First-principles data

With PET-MAD-S 1.6 (machine-learned potential), we obtain for GaAlAsSb (R3m) a lowest optical phonon at the zone centre (negative if imaginary) of 60.52 cm⁻¹.
With SevenNet-l3i5 (machine-learned potential), we obtain for K₂LiOs₂O₆ (R-3) (under uniaxial strain of -0.8% in the [0001] direction) an energy relative to the unstrained cell of 0.290 meV/atom and a uniaxial stress, positive in tension of -0.820 GPa.